r2SCAN gives Zn on a BeTe(110) substrate an interfacial energy per unit area (γ_int) of 0.45 J/m^2.

HSE06 predicts that substitutional Ga at the SiO₂/Si(111) interface, Si site, graded interface model (sheet concentration of 1.95×10¹⁴ atoms/cm²) (remark: energies inside the insulator are largely the cost of charging the slab; an idealized interface; this method failed its lab check) has a relative energy when substituting for Si in the bulk-like region of Si (main interface site = 0) of 0.06 eV and a solute energy relative to the main interface site (Si site, third atomic layer on the Si side) of 0.00 eV.

r2SCAN+rVV10 with HSE06 band edges gives monolayer ZrS3 on RhTe2 (remark: this method failed a lab check: a barrier's change between two contacts, against spectra) an n-type SBH of 0.555 eV and a p-type SBH of 1.469 eV.

In experiments on the interface of GaSb with AlSb, the conduction band offset is 0.5 eV (in size, superlattice, photoemission). r2SCAN+rVV10 with HSE06 band edges predicts that F-43m GaSb(100)/F-43m AlSb(100), coincidence cell 2 (remark: this method missed its lab check) has a CBO (GaSb relative to AlSb) of -0.42 eV.